r2SCAN meta-GGA gives an In atom (neighbours O at 2.09, 2.10, 2.11 and 2.25 Å; nearest metal Ga at 3.24 Å; 2.02 Å from the defect) with the most spin in its sphere at an O vacancy with one H 3.0 Å away (charge 0; as H on metal; the missing O was bonded to 2 In, 1 Ga and 1 Zn; the metals nearest to the vacant site are In at 1.9 Å, In at 2.0 Å, In at 2.6 Å, In at 2.9 Å and In at 3.4 Å) in non-crystalline In–Ga–Zn oxide with [In]:[Ga]:[Zn] = 2:3:1 (remark: not checked against measurements; a learned potential made the glass; the structure isn't a minimum in HSE06; this method's Ga and In couplings were 30 to 70% too small in two measured radicals; the isotropic part lacks core polarization; this form is never the stable one in HSE06) an A_iso(¹¹⁵In) of 1986 MHz, a principal value of A(¹¹⁵In) with the smallest magnitude of 1937 MHz, a ¹¹⁵In HFCC (intermediate-magnitude principal component) of 1942 MHz and an A_max(¹¹⁵In) (hyperfine principal value of largest magnitude) of 2079 MHz.
r2SCAN meta-GGA gives an In atom (neighbours O at 2.07, 2.09, 2.11, 2.13 and 2.36 Å; nearest metal In at 3.26 Å; 1.96 Å from the defect) at an O vacancy with one H 3.2 Å away (charge 0; as H on metal; the missing O was bonded to 4 In; the metals nearest to the vacant site are In at 1.9 Å, In at 2.0 Å, In at 2.4 Å, In at 3.8 Å and In at 3.8 Å) in amorphous In-Ga oxide (In:Ga = 3:1) (remark: not checked against measurements; a learned potential made the glass; it may ionize in a larger cell; this method's Ga and In couplings were 30 to 70% too small in two measured radicals; the isotropic part lacks core polarization; this form is never the stable one in HSE06) an A_iso(¹¹⁵In) of 442 MHz, a principal value of A(¹¹⁵In) with the smallest magnitude of 423 MHz, a ¹¹⁵In HFCC (intermediate-magnitude principal component) of 427 MHz and an A_max(¹¹⁵In) (hyperfine principal value of largest magnitude) of 476 MHz.
r2SCAN meta-GGA gives an In atom (neighbours O at 2.08, 2.12, 2.14 and 2.20 Å; nearest metal Ga at 3.01 Å; 5.13 Å from the defect) with the most spin in its sphere at an O vacancy holding one H (charge 0; as H on metal; the missing O was bonded to 2 Ga and 2 Zn; nearest metals Zn at 1.7 Å, Zn at 2.0 Å, Ga at 2.2 Å, Ga at 2.4 Å and Zn at 3.4 Å) in InGaZnO4 in the amorphous state (remark: not checked against measurements; a learned potential made the glass; this method's Ga and In couplings were 30 to 70% too small in two measured radicals; the isotropic part lacks core polarization; this form is never the stable one in HSE06) an A_iso(¹¹⁵In) of 1331 MHz, a principal value of A(¹¹⁵In) with the smallest magnitude of 1253 MHz, a ¹¹⁵In HFCC (intermediate-magnitude principal component) of 1259 MHz and an A_max(¹¹⁵In) (hyperfine principal value of largest magnitude) of 1482 MHz.
HSE06 on r2SCAN geometries gives an In atom (neighbours O at 2.14, 2.15, 2.21, 2.26, 2.27 and 2.31 Å; nearest metal Ga at 3.21 Å; 4.72 Å from the defect) at an O vacancy holding one H (charge 0; as H on metal; the missing O was bonded to 3 In; nearest metals In at 2.0 Å, In at 2.1 Å, In at 2.1 Å, Ga at 3.5 Å and In at 3.8 Å) in non-crystalline In–Ga–Zn oxide with [In]:[Ga]:[Zn] = 3:1:1 (remark: not checked against measurements; a learned potential made the glass; it may ionize in a larger cell; this method's Ga and In couplings were 30 to 70% too small in two measured radicals; the isotropic part lacks core polarization; this form is never the stable one in HSE06) an A_iso(¹¹⁵In) of 103 MHz, a principal value of A(¹¹⁵In) with the smallest magnitude of 101 MHz, a ¹¹⁵In HFCC (intermediate-magnitude principal component) of 101 MHz and an A_max(¹¹⁵In) (hyperfine principal value of largest magnitude) of 109 MHz.
HSE06 on r2SCAN geometries gives an In atom (neighbours O at 2.12, 2.13, 2.14, 2.14 and 2.15 Å; H at 2.07 Å; nearest metal Zn at 2.92 Å; 2.07 Å from the defect) at an O vacancy holding one H (charge 0; as H on metal; the missing O was bonded to 3 In; nearest metals Ga at 2.0 Å, In at 2.3 Å, In at 2.3 Å, In at 2.6 Å and In at 3.7 Å) in amorphous In-Ga-Zn oxide (In:Ga:Zn = 4:1:1) (remark: not checked against measurements; a learned potential made the glass; the structure isn't a minimum in HSE06; it may ionize in a larger cell; this method's Ga and In couplings were 30 to 70% too small in two measured radicals; the isotropic part lacks core polarization; this form is never the stable one in HSE06) an A_iso(¹¹⁵In) of 135 MHz, a principal value of A(¹¹⁵In) with the smallest magnitude of 120 MHz, a ¹¹⁵In HFCC (intermediate-magnitude principal component) of 122 MHz and an A_max(¹¹⁵In) (hyperfine principal value of largest magnitude) of 165 MHz.
LAK on r2SCAN geometries gives an In atom (neighbours O at 2.02, 2.05, 2.09 and 2.18 Å; nearest metal Ga at 3.10 Å; 2.2 Å from the defect) at an O vacancy with one H 3.1 Å away (charge 0; as H on metal; the missing O was bonded to 1 In and 2 Ga; the metals nearest to the vacant site are Ga at 1.9 Å, Ga at 2.2 Å, In at 2.2 Å, Ga at 2.6 Å and Ga at 3.5 Å) in a-In-Ga-O (cation ratio In:Ga = 1:1) (remark: not checked against measurements; a learned potential made the glass; it may ionize in a larger cell; the isotropic part lacks core polarization; this form is never the stable one in HSE06) an A_iso(¹¹⁵In) of 448 MHz, a principal value of A(¹¹⁵In) with the smallest magnitude of 425 MHz, a ¹¹⁵In HFCC (intermediate-magnitude principal component) of 427 MHz and an A_max(¹¹⁵In) (hyperfine principal value of largest magnitude) of 491 MHz.
LAK on r2SCAN geometries predicts that an In atom (neighbours O at 2.09, 2.11, 2.12 and 2.22 Å; nearest metal Zn at 2.99 Å; 1.99 Å from the defect) with the most spin in its sphere at an O vacancy with one H 2.0 Å away (charge 0; as H on metal; the missing O was bonded to 2 In and 2 Zn; the metals nearest to the vacant site are Zn at 1.9 Å, In at 2.0 Å, In at 2.2 Å, Zn at 3.0 Å and Zn at 3.3 Å) in amorphous In-Zn oxide (In:Zn = 1:2) (remark: not checked against measurements; a learned potential made the glass; it may ionize in a larger cell; the isotropic part lacks core polarization; this form is never the stable one in HSE06) has an A_iso(¹¹⁵In) of 1456 MHz, a principal value of A(¹¹⁵In) with the smallest magnitude of 1387 MHz, a ¹¹⁵In HFCC (intermediate-magnitude principal component) of 1389 MHz and an A_max(¹¹⁵In) (hyperfine principal value of largest magnitude) of 1591 MHz.
LAK on r2SCAN geometries gives an In atom (neighbours O at 2.01, 2.05, 2.07 and 2.08 Å; nearest metal Ga at 3.16 Å; 3.41 Å from the defect) at an O vacancy holding one H (charge 0; as H on metal; the missing O was bonded to 3 Ga; nearest metals Ga at 1.8 Å, Ga at 2.1 Å, Ga at 2.3 Å, Zn at 2.8 Å and Ga at 3.1 Å) in non-crystalline In–Ga–Zn oxide with [In]:[Ga]:[Zn] = 1:4:1 (remark: not checked against measurements; a learned potential made the glass; the isotropic part lacks core polarization; this form is never the stable one in HSE06) an A_iso(¹¹⁵In) of 112 MHz, a principal value of A(¹¹⁵In) with the smallest magnitude of 110 MHz, a ¹¹⁵In HFCC (intermediate-magnitude principal component) of 110 MHz and an A_max(¹¹⁵In) (hyperfine principal value of largest magnitude) of 116 MHz.
LAK on r2SCAN geometries predicts that an In atom (neighbours O at 2.11, 2.19, 2.19, 2.26, 2.29 and 2.35 Å; nearest metal Ga at 3.12 Å; 4.2 Å from the defect) at an O vacancy with one H 3.7 Å away (charge 0; as H on metal; the missing O was bonded to 1 In and 2 Ga; the metals nearest to the vacant site are In at 1.7 Å, Ga at 1.8 Å, In at 2.7 Å, Ga at 2.8 Å and Ga at 3.2 Å) in non-crystalline In–Ga–Zn oxide with [In]:[Ga]:[Zn] = 1:2:1 (remark: not checked against measurements; a learned potential made the glass; it may ionize in a larger cell; the isotropic part lacks core polarization; this form is never the stable one in HSE06) has an A_iso(¹¹⁵In) of 133 MHz, a principal value of A(¹¹⁵In) with the smallest magnitude of 130 MHz, a ¹¹⁵In HFCC (intermediate-magnitude principal component) of 130 MHz and an A_max(¹¹⁵In) (hyperfine principal value of largest magnitude) of 138 MHz.
r2SCAN meta-GGA gives an In atom (neighbours O at 2.13, 2.17, 2.17 and 2.18 Å; nearest metal Zn at 3.10 Å; 2.05 Å from the defect) with the most spin in its sphere at an O vacancy holding one H (charge 0; as H on metal; the missing O was bonded to 2 In and 1 Zn; nearest metals In at 2.1 Å, In at 2.2 Å, Zn at 2.8 Å, In at 3.5 Å and Zn at 3.7 Å) in a-In-Zn-O (cation ratio In:Zn = 2:1) (remark: not checked against measurements; a learned potential made the glass; it may ionize in a larger cell; this method's Ga and In couplings were 30 to 70% too small in two measured radicals; the isotropic part lacks core polarization; this form is never the stable one in HSE06) an A_iso(¹¹⁵In) of 4839 MHz, a principal value of A(¹¹⁵In) with the smallest magnitude of 4752 MHz, a ¹¹⁵In HFCC (intermediate-magnitude principal component) of 4756 MHz and an A_max(¹¹⁵In) (hyperfine principal value of largest magnitude) of 5008 MHz.
LAK on r2SCAN geometries gives an In atom (neighbours O at 2.12, 2.13, 2.17, 2.19 and 2.22 Å; H at 2.05 Å; nearest metal In at 2.97 Å; 2.05 Å from the defect) at an O vacancy holding one H (charge 0; as H on metal; the missing O was bonded to 2 In and 2 Ga; nearest metals Ga at 1.8 Å, In at 2.0 Å, In at 2.3 Å, Ga at 2.5 Å and Ga at 3.7 Å) in amorphous In-Ga oxide (In:Ga = 1:2) (remark: not checked against measurements; a learned potential made the glass; it may ionize in a larger cell; the isotropic part lacks core polarization; this form is never the stable one in HSE06) an A_iso(¹¹⁵In) of 117 MHz, a principal value of A(¹¹⁵In) with the smallest magnitude of 110 MHz, a ¹¹⁵In HFCC (intermediate-magnitude principal component) of 111 MHz and an A_max(¹¹⁵In) (hyperfine principal value of largest magnitude) of 130 MHz.